First-principles data

| Formula | Space group | System | Theory | Result | experiment |
|---|---|---|---|---|---|
| FeBi<sub>2</sub> | #58 | no spin | r2SCAN | volumetric mass density 11.65 g/cm3; cohesive energy 2.58 eV atom⁻¹; DOS at the Fermi level 0.136 per eV per atom | - |
| Zr<sub>2</sub>AgH<sub>2</sub> | #139 | - | r2SCAN | volumetric mass density 7.14 g/cm3; ΔE vs. competing phases 92 meV atom⁻¹; cohesive energy 4.12 eV atom⁻¹; DOS at the Fermi level 0.72 per eV per atom | - |
| CLYC (CLYC) | - | - | r2SCAN+rVV10 | volumetric mass density 3.40 g/cm3; ΔE vs. competing phases -28 meV atom⁻¹; cohesive energy 4.08 eV atom⁻¹ | density 3.31 g/cm³ |
| CsPbI<sub>3</sub> (cesium lead triiodide) | #63 | - | r2SCAN+rVV10 | volumetric mass density 5.33 g/cm3; ΔE vs. competing phases 14 meV atom⁻¹; cohesive energy 2.83 eV atom⁻¹ | - |
| fluorite-type rhodium dihydride | - | - | r2SCAN | volumetric mass density 8.60 g/cm3; ΔE vs. competing phases 22 meV atom⁻¹; cohesive energy 3.37 eV atom⁻¹; DOS at the Fermi level 0.24 per eV per atom | - |
| antiperovskite Sc3InN | Pm-3m | - | r2SCAN | volumetric mass density 4.95 g/cm3; ΔE vs. competing phases -113 meV atom⁻¹; cohesive energy 5.13 eV atom⁻¹; DOS at the Fermi level 0.47 per eV per atom | - |
| SrZnAl<sub>3</sub> | #107 | - | r2SCAN | volumetric mass density 3.70 g/cm3; ΔE vs. competing phases -23 meV atom⁻¹; cohesive energy 3.13 eV atom⁻¹; DOS at the Fermi level 0.25 per eV per atom | - |
| Cu2MgSnS4 | Pmn21 | - | r2SCAN | volumetric mass density 4.01 g/cm3; ΔE vs. competing phases 22 meV atom⁻¹; cohesive energy 3.80 eV atom⁻¹ | - |
| Ba<sub>2</sub>BiI | #166 | - | r2SCAN+rVV10 | volumetric mass density 5.50 g/cm3; ΔE vs. competing phases -15 meV atom⁻¹; cohesive energy 3.70 eV atom⁻¹ | - |
| Cs<sub>2</sub>AgLuBr<sub>6</sub> | #225 | - | r2SCAN+rVV10 | volumetric mass density 5.04 g/cm3; ΔE vs. competing phases -4 meV atom⁻¹; cohesive energy 3.62 eV atom⁻¹ | - |
| Pt5InSi | P4/mmm | - | r2SCAN | volumetric mass density 16.69 g/cm3; ΔE vs. competing phases -5 meV atom⁻¹; cohesive energy 5.67 eV atom⁻¹; DOS at the Fermi level 0.42 per eV per atom | - |
| Zr<sub>2</sub>PdH<sub>2</sub> | #139 | - | r2SCAN | volumetric mass density 7.48 g/cm3; ΔE vs. competing phases 61 meV atom⁻¹; cohesive energy 4.62 eV atom⁻¹; DOS at the Fermi level 0.68 per eV per atom | - |
| Ca<sub>2</sub>SbBr | #166 | - | r2SCAN+rVV10 | volumetric mass density 3.73 g/cm3; ΔE vs. competing phases 58 meV atom⁻¹; cohesive energy 3.78 eV atom⁻¹ | - |
| L12 TiAl3 | Pm-3m | - | r2SCAN | volumetric mass density 3.45 g/cm3; ΔE vs. competing phases 33 meV atom⁻¹; cohesive energy 4.27 eV atom⁻¹; DOS at the Fermi level 0.55 per eV per atom | TiAl3 (I4/mmm): density 3.4 g/cm³ |
| ThPt<sub>2</sub>Si<sub>2</sub> | #129 | - | r2SCAN | volumetric mass density 12.56 g/cm3; ΔE vs. competing phases -110 meV atom⁻¹; cohesive energy 6.52 eV atom⁻¹; DOS at the Fermi level 0.29 per eV per atom | - |